{"formula": "clean Mo(110) vs. amorphous SiO₂ with 4.1 OH/nm²", "case": "initial uptake of trichloro(cyclopentadienyl)hafnium with no inhibitor, at 10 Pa precursor", "xc": "transition-state theory on rev-vdW-DF2//r2SCAN+rVV10 (no better than guessing on published processes)", "remark": "this method missed its lab check on sticking probabilities; first steps on ideal surfaces, not a film's selectivity; one patch of a glass that a learned potential made; the slab has a lower form; this approach missed its lab check on selectivity; uptake on Mo(110) may be too high; uptake on SiO2 may be too low", "log10 of the uptake rate ratio of Mo(110) to SiO₂ at 150 °C": 2.3, "log10 of the uptake rate ratio of Mo(110) to SiO₂ at 250 °C": 3.1, "log10 of the uptake rate ratio of Mo(110) to SiO₂ at 350 °C": 3.6}